DFT results

According to BEEF-vdW, triclinic CrPt₄ (P1̄, no. 2) (remark: doubtful: it includes the strain energy of another functional's geometry) has a formation energy of -0.1 eV per atom.

According to rev-vdW-DF2, orthorhombic GaSCl (Amm2, no. 38) (+0.75% (001) biaxial strain) has a volume of 26 Å³ per atom.

According to DFT-HSE06, cubic Ba₂AlBiO₆ (Fm3̄m, no. 225) has a theoretical band gap of 1.4 eV.

According to SevenNet-0 (machine-learned potential), orthorhombic Sr₂In₂Se₅ (Ima2, no. 46) has a lowest optical phonon at the zone centre (negative if imaginary) of 33.41 cm⁻¹.

According to PET-OMAD-S (machine-learned potential), trigonal Au₄Ga₃Pb₃ (P3m1, no. 156) has a bulk modulus of 71 GPa.

At the DFT-HSE06 level, tetragonal Mo₂Al₃ (I4/mmm, no. 139) (at a pressure of 3 GPa) shows a volume of 15 Å³ per atom.

According to DFT-r2SCAN, In7AlN8 (Amm2) has a formation energy of -0.3 eV per atom.

At the DFT (LDA) level, hexagonal Co₃N (P6₃22, no. 182) (nonmagnetic calculation) shows a theoretical band gap of 0.0 eV.

According to DFT-r2SCAN, tetragonal Ti₅WMn₄ (P4/mmm, no. 123) (at a pressure of 8 GPa) has a lattice constant a of 2.937 Å, a lattice constant c of 15.17 Å, a density of 8.162 g/cm³, a mean distance to the nearest neighbour of 2.536 Å, a shortest distance from Ti to its first shell of neighbours of 2.487 Å and a longest distance from Ti to its first shell of neighbours of 2.937 Å.

According to DFT-PBEsol, trigonal CdBAsO₅ (P3₁21, no. 152) has a volume of 11 Å³ per atom.

At the HSE06+D3(BJ) level, triclinic C₁₃H₆Se₁₂ (P1̄, no. 2) (with the lattice vectors of C₁₃H₆S₁₂) (remark: doubtful) shows a theoretical smallest direct gap of 1.170 eV.

According to DFT-PBEsol, B3 BeS (-2% (001) biaxial strain) has an electron effective mass of 0.36 electron masses.

According to DFT-PBEsol, trigonal Ag₃In₂ (P3̄m1, no. 164) has a bulk modulus of 81 GPa.

At the DFT-r2SCAN level, CoPtCu5 (R3m) (+1.2% biaxial strain in the (0001) plane) shows a magnetic moment of 0.3 μB per atom.

According to DFT-r2SCAN, V2O (P-3m1) (on the lattice of Ti2O) has a density of states within about 0.2 eV of the Fermi level of 1.376 states/eV per atom and a mean Fermi velocity of 2.539 10⁵ m/s.

According to DFT-HSE06, NaAgZnSnS4 (I-4) (+3% biaxial strain in the (100) plane) has a theoretical smallest direct gap of 2.001 eV, an energy relative to the unstrained cell of 6.053 meV/atom and a mean in-plane stress, positive in tension of 1.266 GPa.